{"compound": "NiSi", "space_group": "Pnma", "system": "Mg migration by the interstitial mechanism, axes b < a < c", "method": "PBEsol on r2SCAN geometries", "remark": "not checked against measurements", "diffusion barrier along [010] [eV]": 1.68, "migration barrier in all three dimensions [eV]": 1.96, "solution energy at the highest saddle point, relative to bulk Mg [eV]": 4.70, "true interstitial energy above the ground-state configuration on a host lattice site [eV]": 0.42, "activation energy for migration as a true interstitial, with no stop on a host atom's site [eV]": 1.73}
{"compound": "body-centered cubic molybdenum", "system": "migration of the C interstitial, path: the lowest for long-range travel", "method": "r2SCAN", "migration barrier [eV]": 1.32}